## rutile-structured TiO₂ with 2 boron substituted for titanium and 1 missing oxygen atom per 12 formula units, most stable of the configurations considered, sp. gr. P1, a ≤ b (ideal rutile axes), single domain at 0 K, cell fixed at its stress-free shape and volume
r²SCAN+rVV10 with PBEsol's Born charges and ε∞ results
remark: this method missed its lab check; the rutile cell is partly reconstructed; the rutile cell can't hold a distortion that may lower it; the cell is polar, so this may be a frozen ferroelectric's response; undoped rutile TiO2 comes out much too soft
differential permittivity along c averaged over fields from −1 to +1 MV/cm: 75.1
electric polarisation induced by a 1 MV/cm field in the less polarisable sense of the c axis: 6.55 μC/cm²
volumetric energy density stored at a c-axis bias of 1 MV/cm of the stiffer polarity: 3.24 J/cm³
P_ind (1 MV/cm, c axis, softer polarity): 6.57 μC/cm²
electrostatic energy density stored under a field of 1 MV/cm applied in the softer sense of the c axis: 3.26 J/cm³

## rutile TiO2 with 1 Zr for Ti in 8 formula units, (101) film clamped to the lattice of SnO2, space group P1, the ideal rutile cell's axes, single domain at 0 K and fixed strain
GGA-PBEsol results
remark: the same calculation in r2SCAN+rVV10 missed its lab check; for one orientation of the dopants; the cell is polar, so this may be a frozen ferroelectric's response; undoped rutile TiO2 comes out much too soft
secant permittivity along the film normal between ±1 MV/cm: 126
change in out-of-plane polarization from 0 to 1 MV/cm, for the stiffer sign of the field: 10.88 μC/cm²
volumetric energy storage density (ESD) at 1 MV/cm across the film thickness in the stiffer bias polarity: 5.38 J/cm³

## SrTiO₃ (perovskite, 4 f.u.) with Nb-for-Ti substitution (×2) and Sr vacancy (×1), most stable configuration found, fully relaxed, C2 symmetry, pseudocubic a ≤ b ≤ c, clamped single-domain values at 0 K
GGA-PBEsol results
remark: the same calculation in r2SCAN+rVV10 missed its lab check; the cell is polar, so this may be a frozen ferroelectric's response; omits the quantum motion that keeps real SrTiO3 non-polar
effective dielectric constant along the a axis over a ±1 MV/cm field range: 211
induced dipole moment per unit volume along a at 1 MV/cm: 18.57 μC/cm²
energy storage density at 1 MV/cm along the a axis: 6.05 J/cm³

## rutile-structured TiO₂ with 2 yttrium substituted for titanium and 1 missing oxygen atom per 8 formula units, minimum-energy arrangement among those tried, cell and ions relaxed to zero stress, Imm2, a ≤ b along the undistorted rutile axes, single-domain state, fixed cell, 0 K
DFT-LDA results
remark: the same calculation in r2SCAN+rVV10 missed its lab check; undoped rutile TiO2 comes out much too soft
differential permittivity along c averaged over fields from −1 to +1 MV/cm: 39.5
induced dipole moment per unit volume along c in a 1 MV/cm field: 3.41 μC/cm²
energy-storage density W at E = 1 MV/cm (E ∥ c): 1.70 J/cm³

## anatase-phase TiO₂ with 1 Sr substituted for Ti and 1 O atom removed in a cell of 16 formula units, lowest arrangement found, stress-free, space group Pm, the ideal anatase cell's axes a ≤ b, single domain at 0 K and fixed strain
r²SCAN+rVV10 with PBEsol's Born charges and ε∞ results
remark: this method missed its lab check; the cell is polar, so this may be a frozen ferroelectric's response
εr along b between E = −1 and +1 MV/cm: 58.2
change in polarization along b on applying 1 MV/cm: 5.07 μC/cm²
energy storage density at 1 MV/cm along b: 2.43 J/cm³

## anatase-based superlattice with TiO₂ and ZrO₂ layers parallel to the (100) plane, 2 and 1 cation planes in turn, stress-free, space group C2/m, the ideal anatase cell's axes, single domain at 0 K and fixed strain
r²SCAN+rVV10 with PBEsol's Born charges and ε∞ results
remark: this method missed its lab check
effective dielectric permittivity across the layers for a field swing of ±1 MV/cm: 54.6
field-induced out-of-plane polarization at 1 MV/cm: 4.75 μC/cm²
capacitive energy density with an electric field of 1 MV/cm across the layers: 2.35 J/cm³

## (Al, Ta) co-doped anatase TiO₂ (4 Al_Ti + 4 Ta_Ti in 8 f.u.), lowest-energy configuration found, relaxed to zero stress, space group P2/c, parent anatase axes with a ≤ b, single domain at 0 K and constant strain
DFT-LDA results
remark: the same calculation in r2SCAN+rVV10 missed its lab check
differential permittivity along c averaged over fields from −1 to +1 MV/cm: 14.4
induced dipole moment per unit volume along c in a 1 MV/cm field: 1.19 μC/cm²
energy-storage density W at E = 1 MV/cm (E ∥ c): 0.59 J/cm³

## coherent rutile TiO₂/HfO₂ multilayer with periodic (110) stacking, single-domain P1̄ phase at 0 K, repeating sequence of 2 and 2 cation layers, strain clamped at the stress-free state, undistorted rutile axes with a ≤ b
DFT-LDA results
remark: the same calculation in r2SCAN+rVV10 missed its lab check; undoped rutile TiO2 comes out much too soft
effective dielectric permittivity across the layers for a field swing of ±1 MV/cm: 43.3
field-induced out-of-plane polarization at 1 MV/cm: 3.75 μC/cm²
capacitive energy density with an electric field of 1 MV/cm across the layers: 1.87 J/cm³